## HfPd5Sn (P4/mmm, No. 123)
r²SCAN results
mean imaginary part of the interband dielectric function from 800 to 2500 nm: 22

## CuAu5 (C2/m, No. 12)
r²SCAN results
mean imaginary part of the interband dielectric function from 800 to 2500 nm: 7.4

## Ta2V3Pt (P6_3/mmc, No. 194)
r²SCAN results
mean imaginary part of the interband dielectric function from 800 to 2500 nm: 50

## HfNiRu2B (P4/mmm, No. 123)
r²SCAN results
mean imaginary part of the interband dielectric function from 800 to 2500 nm: 19